Within r2SCAN meta-GGA, ThRu4P12 [Im-3] is found to have a shear modulus of 128 GPa and an E of 310 GPa.
Within r²SCAN+rVV10, ZrMoO$_2$(PO$_4$)$_2$ [P4/n] is found to have a shear modulus of 55.9 GPa and an E of 130 GPa.
Mg$_3$TiN$_3$F [R3m] was studied in r2SCAN meta-GGA, where its shear modulus equals 113 GPa and its E equals 270 GPa.
Within r2SCAN meta-GGA, the Nb-Ni-Ga compound Nb$_2$Ni$_{11}$Ga$_7$ [P$\bar{3}$m1] is found to have a shear modulus of 55 GPa and an E of 150 GPa.
Within r2SCAN meta-GGA, SrCu4P2 [R-3m] is found to have a shear modulus of 31 GPa and an E of 84 GPa.
Within r2SCAN meta-GGA, CaMg2F6 [P-31m] is found to have a shear modulus of 40 GPa and an E of 103 GPa.
Within r²SCAN+rVV10, SiSeS [Pna2$_1$] is found to have a shear modulus of 21.5 GPa and an E of 52.1 GPa.
the Y-Mg-Sn compound YMgSn [I4/mmm] was studied in r2SCAN meta-GGA, where its shear modulus equals 42 GPa and its E equals 103 GPa.